First-principles data

- orthorhombic MoW2Al (space group Imm2, orthorhombic): r2SCAN mean nearest-neighbour (NN) distance of tungsten for a coordination number of 8 2.709 Å